{"formula": "D019 WCo₃ (0001) surface", "case": "8.1 Å thick", "xc": "GGA-PBE", "total magnetic moment per atom [μB/atom]": 0.33}
{"formula": "Mg2ZnO3", "sg": "Immm", "case": "(010) surface, 8.6 Å film", "xc": "r²SCAN", "valence band maximum below the vacuum level [eV]": 5.14}
{"formula": "CoPt₂Cu (110) surface", "sg": "Pmmm", "case": "6.5 Å thick", "xc": "revPBE", "WF [eV]": 4.91}
{"formula": "TiSi (010) surface", "sg": "Cmmm", "case": "6.3 Å thick", "xc": "revPBE", "WF [eV]": 3.43}
{"formula": "rutile-type CrO₂ (100) surface", "case": "4.4 Å thick", "xc": "GGA-PBE", "total magnetic moment per atom [μB/atom]": 0.67}
{"formula": "ZnGeCl₆", "case": "neutral Ge antisite on the Zn site in a sheet, 32 atoms per supercell, pure elements as reference", "xc": "WC", "E_form [eV]": 1.20}
{"formula": "α-GeSe", "sg": "Pnma", "xc": "rVV10", "remark": "doubtful", "electron band mass [m_0]": 0.26}
{"formula": "Hf₃W₃C₅", "sg": "Cm", "xc": "PET-OMat-S (machine-learned potential)", "formation enthalpy [eV atom⁻¹]": -0.51}
{"formula": "MoSeTe", "sg": "P3̄m1", "case": "2D form, layer number N = 1", "xc": "HSE06@PBE", "calculated minimum direct energy gap [eV]": 1.835}
{"formula": "Fe2PCl", "sg": "P4mm", "xc": "rev-vdW-DF2", "total magnetic moment per atom [μB/atom]": 1.06}
{"formula": "K₄ZnP₂", "sg": "R3̄m", "case": "with +3% equibiaxial strain parallel to (0001) in the ordered crystal's frame", "xc": "GGA-PBE", "calculated widest DOS gap near the Fermi level EF [eV]": 0.956, "calculated gap between the highest occupied and lowest unoccupied levels [eV]": 0.956}
{"formula": "Al₄SiO₈", "sg": "C2/m", "xc": "MACE-MPA-0 (machine-learned potential)", "shear modulus (VRH average) [GPa]": 107.3, "VRH-averaged elastic modulus E [GPa]": 270.2, "ν (Hill average)": 0.259, "longitudinal wave speed cL in a polycrystal [km/s]": 9.795, "transverse sound velocity vt of the polycrystalline aggregate [km/s]": 5.584, "Debye characteristic temperature from elastic data [K]": 863.4}
{"formula": "SiGe", "sg": "R-3m", "case": "(10-10) surface, 4.6 Å film, hydrogen-capped", "xc": "r²SCAN", "electron affinity [eV]": 3.01}
{"formula": "ScNi2", "sg": "Fd-3m", "case": "Hf substituting for Sc, 25% Hf", "xc": "GGA-PBEsol", "remark": "doubtful: the average over energy may be far from the value at the Fermi level itself, and can even change the other way", "N(E) within ~0.4 eV of EF [states/eV per atom]": 0.753}
{"formula": "Mg2Zn3O5", "sg": "Cm", "case": "Ga substituting for Zn (site 3 of 3), 1 in 9", "xc": "GGA-PBEsol", "a [angstrom]": 10.75, "unit-cell parameter b [angstrom]": 3.249, "lattice parameter c [angstrom]": 7.897, "mean distance between the dopant and its 4 nearest neighbours [angstrom]": 1.890, "relative variation of the volume per atom [%]": 0.879}
{"formula": "Cs2O", "sg": "R-3m", "xc": "PBE+D3(BJ)", "remark": "doubtful: it includes the strain energy of another functional's geometry", "formation enthalpy [eV atom⁻¹]": -1.08, "measured": "formation enthalpy -346 kJ/mol (hexagonal, 298 K)"}
{"formula": "ReAg₂Cl₆", "sg": "R3̄", "case": "2D form, layer number N = 1", "xc": "r²SCAN", "highest spin magnetic moment among all atomic sites [Bohr magnetons]": 2.478}
{"formula": "Hf₂CH", "sg": "R3̄m", "xc": "GGA-PBE", "remark": "doubtful: it includes the strain energy of another functional's geometry", "formation enthalpy [eV atom⁻¹]": -0.70}
{"formula": "Ge3N4", "sg": "I-43d", "case": "neutral Ge vacancy, 28-atom cell", "xc": "mBJ", "total spin magnetic moment of the cell [Bohr magnetons]": 4, "highest spin magnetic moment among all atomic sites [Bohr magnetons]": 0.590}
{"formula": "AlSb", "sg": "F-43m", "case": "(110) surface, 15.4 Å film", "xc": "LDA", "valence band maximum below the vacuum level [eV]": 4.99, "measured": "ionisation energy 5.22 eV (single crystal, (110) face, 2e+17 carriers per cm³, 300 K, p-type, photoemission threshold)"}
{"formula": "PtBi₂ (100) surface", "sg": "I4/mmm", "case": "8.5 Å thick", "xc": "GGA-PBEsol", "WF [eV]": 4.43}
{"formula": "Li₂AgSn (110) surface", "sg": "Fm3̄m", "case": "6.9 Å thick", "xc": "PET-OMat-S (machine-learned potential)", "surface energy [J/m²]": 0.59}
{"formula": "CuO", "sg": "P4₂/mmc", "case": "neutral interstitial O, 32 atoms per supercell", "xc": "GGA-PBEsol", "N(E) within ~0.4 eV of EF [states/eV per atom]": 0.515}
{"formula": "CaBe₂AsP", "sg": "C2/m", "xc": "PET-OMat-S (machine-learned potential)", "formation enthalpy [eV atom⁻¹]": -0.68}
{"formula": "SiGeN₂O", "sg": "Cc", "xc": "MACE-MPA-0 (machine-learned potential)", "energy of mixing ΔE_mix (reference states: Ge₂N₂O and Si₂N₂O, both in space group Cmc21) [meV atom⁻¹]": 0.964}
{"formula": "Ge₂SiN₄", "sg": "Cc", "case": "neutral Si antisite on the Ge site (site 2 of 2), 28 atoms per supercell, pure elements as reference", "xc": "optB88-vdW", "remark": "doubtful: it includes the strain energy of another functional's geometry", "E_form [eV]": -2.64}
{"formula": "RuNiAl2", "sg": "P4mm", "case": "Sn substituting for Al (site 4 of 6), 8.33% Sn", "xc": "GGA-PBEsol", "N(E) within ~0.4 eV of EF [states/eV per atom]": 0.436}
{"formula": "ε-InSe", "case": "2D form, layer number N = 1", "xc": "LDA", "electron band mass [m_0]": 0.17}
{"formula": "YTaC₂", "sg": "R3̄m", "case": "Ta-site Hf, 1 of 7 replaced", "xc": "LDA", "a [angstrom]": 3.264, "lattice parameter c [angstrom]": 16.53, "mean distance between the dopant and its 6 nearest neighbours [angstrom]": 2.276, "relative variation of the volume per atom [%]": 0.987}
{"formula": "α-ThSiO₄", "xc": "GGA-PBEsol", "shear modulus (VRH average) [GPa]": 59.79, "VRH-averaged elastic modulus E [GPa]": 161.1, "stiffness matrix element C11 [GPa]": 315.1, "stiffness matrix element C12 [GPa]": 50.67, "stiffness matrix element C13 [GPa]": 123.6, "stiffness matrix element C33 [GPa]": 390.5}
{"formula": "3R-MoSe₂", "case": "2D form, thickness of 2 layers", "xc": "TPSS", "remark": "doubtful", "valence band maximum below the vacuum level [eV]": 5.09}
{"formula": "Na4Mg4Sb3P", "sg": "Cm", "case": "neutral Na vacancy (site 4 of 4), 48-atom cell", "xc": "HSE", "calculated widest DOS gap near the Fermi level EF [eV]": 1.016, "calculated gap between the highest occupied and lowest unoccupied levels [eV]": 0.000, "highest spin magnetic moment among all atomic sites [Bohr magnetons]": 0.082}